Simulation summary

| Compound | Case | Functional | Remark | Result |
|---|---|---|---|---|
| 4H-SiC | C–H defect pair (C_Si–H_i), lowest-energy configuration for each charge state | r²SCAN | not checked against measurements | relaxation volume (charge +1, Fermi level at the valence band top) -3.4 Å³; relaxation volume (charge +1, Fermi level at the conduction band bottom) -3.1 Å³; slope of the formation energy with tensile biaxial strain in the (001) plane (charge +1, Fermi level at the valence band top) -9 meV/%; slope of the formation energy with tensile strain under uniaxial stress along [100] (charge +1, Fermi level at the valence band top, minimum over orientations) -54 meV/%; slope of the formation energy with tensile strain under uniaxial stress along [100] (charge +1, Fermi level at the valence band top, maximum over orientations) 97 meV/% |
| bare Ru(0001) | reaction Hf(NMe2)4 → C8H23HfN4* + H* (by C-H scission; Hf(NMe2)4 = tetrakis(dimethylamido)hafnium) at a full inhibitor layer of CF3COOH (bound by CF3COOH → C2O2F3* + ½ H2; 6.3 per nm²), 1.57 nm² cell, gas at 10 Pa | transition-state theory on rev-vdW-DF2//r²SCAN+rVV10 | not checked against measurements; a higher saddle may lie on the way; other bonds change too; the inhibitors move aside, over an unknown barrier; with estimated vibrations | log10 of the reverse rate constant in s⁻¹ (250 °C) -1.2; log10 of the reaction probability per collision (250 °C) -35.7 |
| an extra Ru atom in amorphous La2O3 | charge +2, Fermi level at mid-gap, mean over cells' lowest sites | DD-PBE0 on r²SCAN geometries | not checked against measurements; a learned potential made the glass; the glass settled further in some cells | solution energy (against a free Ru atom) -4.90 eV |
| nonpolar orthorhombic Pbcn polymorph of HfO2 at an Ca cation fraction of 3.12% and a compensating O-vacancy site fraction of 1.56% | epitaxially strained to the (001) plane of the polar phase at -2% biaxial strain, in its own lowest-energy orientation, single Hf31CaO63 SQS | GGA-PBEsol | not checked against measurements | shortest edge of the pseudocubic cell 4.921 Å; middle edge of the pseudocubic cell 5.128 Å; longest edge of the pseudocubic cell 5.708 Å |